NbSn (010) (space group Cmcm), d$_{slab}$ = 10.2 Å / PET-OMat-S (machine-learned potential) / surface energy: 0.88 J/m²
SrCuF$_4$ (space group I4/mcm), substitutional Cr on the Cu site, 1-in-4 replacement / DD-RSH-CAM (remark: doubtful) / calculated widest gap near the Fermi level: 7.894 eV